First-principles data

DFT-r2SCAN predicts that the (11-20) layered LiNbO2 surface (7.2 Å film) has an ionization energy of 3.03 eV.
HSE06@PBE predicts that the (0001) Y2O3 surface (space group R-3c, no. 167) (12.5 Å film) has an ionization energy of 4.63 eV.
DFT-HSE06 gives the (110) zinc-blende Si0.5Ge0.5 surface (5.9 Å film, hydrogen-capped) an ionization energy of 5.19 eV.
DFT (LDA) predicts that the (11-20) surface of GaAlAsSb (space group P3m1) (8.5 Å film) has an ionization energy of 5.29 eV.
DFT-PBEsol predicts that the (0001) InGaO3 surface (space group R-3, no. 148) (9.4 Å film) has an ionization energy of 6.43 eV.
RPBE gives a 2D slab of ordered Sb2S1.5Te1.5 (remark: doubtful) an ionization energy of 5.66 eV.
DFT (LDA) predicts that a (100)-oriented film of RbC2N3 (about 9 Å thick, with P for the outermost N) has an ionization energy of 5.26 eV.
revPBE+D3(BJ) predicts that a 2D slab of ordered InSe0.5S0.5 (space group P3m1, no. 156) (1 layer) (remark: doubtful) has an ionization energy of 6.09 eV.
PW91 predicts that a (010)-oriented film of ordered Mg0.5Zn0.5O (about 11 Å thick ({10-10} on the underlying hexagonal axes)) has an ionization energy of 5.26 eV.
DFT-PBE predicts that the (010) BaAl2Si2 surface (space group Pnma, no. 62) (8.5 Å film) has an ionization energy of 3.67 eV.
DFT-PBEsol predicts that a (010)-oriented film of ZrSiN2F2 (about 7 Å thick (on the ordered crystal's own axes), with Cl for the outermost F) has an ionization energy of 5.89 eV.
RPBE predicts that the (11-20) surface of Sn2GeSi (space group R3m) (6.4 Å film, hydrogen-capped) has an ionization energy of 4.60 eV.
DFT-r2SCAN predicts that the (010) ordered GeS0.2Te0.8 surface (space group Cm, no. 8) (8.2 Å film) has an ionization energy of 4.78 eV.
DFT-PBE gives the (110) MgHfN2 surface (space group I-42d, no. 122) (3.4 Å film) an ionization energy of 3.93 eV.
PBEsol+D3(BJ) predicts that the (100) ordered Ge0.5Si0.5O2 surface (space group C2/m, no. 12) (13.1 Å film) has an ionization energy of 6.15 eV.
DFT-r2SCAN gives the (100) TaVO5 surface (space group Pmn21, no. 31) (5.6 Å film) an ionization energy of 6.66 eV.